DFT results

According to HSE, a Si dangling bond (backed by two O and one Si) with added O near the interface of SiO2 on Si(001) (model 2) (0.9 Å from interface 1 on the amorphous SiO₂ side) (remark: one site in one model; the defect moves or rebonds away from this site; the site was built around H, so may be tight; a lower structure may be missing; the passivant also bonds to other atoms; not checked against measurements) has a dissociation energy for release of a free O atom, defect charge q = +1 in both initial and final states of 5.48 eV, an O binding energy with respect to the isolated atom, Fermi energy at the valence-band edge of Si (positive if binding is favourable) of 5.48 eV, an Eb vs. free O atom (EF at Si midgap, positive if bound) of 5.48 eV and an energy required to remove O as a free atom with EF at the bottom of the Si conduction band of 6.22 eV.
According to r²SCAN, a Si dangling bond with C, C, N back bonds plus an extra O, near the interface of nitrided SiO₂ and 4H-SiC(112̄0) (d = 0.7 Å into 4H-SiC from interface 2) (remark: one site in one model; the site was built around H, so may be tight; a lower structure may be missing; the passivant also bonds to other atoms; not checked against measurements) has a dissociation energy for release of a free O atom, defect charge q = +1 in both initial and final states of 2.84 eV.
According to HISS, an N vacancy with added O near the interface of Si2N2O on Si(001) (0.2 Å into the Si from interface 1) (remark: one site in one model; not checked against measurements) has a dissociation energy for release of a free O atom, defect charge q = 0 in both initial and final states of 7.95 eV and an energy required to remove O as a free atom with EF at the bottom of the Si conduction band of 7.62 eV.
According to HSE, a regular Ge-Ge bond with an additional O atom near the interface of GeO₂ on Ge(001) after nitridation of the GeO₂ (d_int = 1.1 Å (in Ge, from interface #2)) (remark: one site in one model; its rebonding leaves an atom further out short of a bond; not checked against measurements) has a dissociation energy for release of a free O atom, defect charge q = +2 in both initial and final states of 5.03 eV and a dissociation energy for release of a free O atom, defect charge q = +1 in both initial and final states of 4.81 eV.